Calculated properties

* Si2CN4 (space group Aea2, orthorhombic), Si-site K: r²SCAN with HSE06 band edges (remark: an unsure finite-size correction; such peaks were too low in GaN) vertical emission energy for radiative electron capture by the -2 state 1.94 eV
* C-type Dy2O3, Pt interstitial: r²SCAN with HSE06 band edges (remark: a lower state may be missing; such peaks were too low in GaN) vertical emission energy for radiative electron capture by the +2 state 1.11 eV